NbZrCN [P3m1] by RPBE => electronic density of states near the Fermi level (within about 0.4 eV) 0.233 states/eV per atom
(10-10)-oriented rhombohedral CoRh surface [R-3m], slab thickness = 6.1 Å by PBE => specific surface energy 2.22 J/m2